First-principles data

infinite-layer SrCuO2 in P4/mmm
functional: HSE06 hybrid DFT
energy of formation: -1.8 eV per atom